Simulation summary

When Tl2BaPaCl8 (thallium barium protactinium chloride) [Pmmm] is calculated with r2SCAN+rVV10, the electron mass parallel to the b-axis is 41 m0.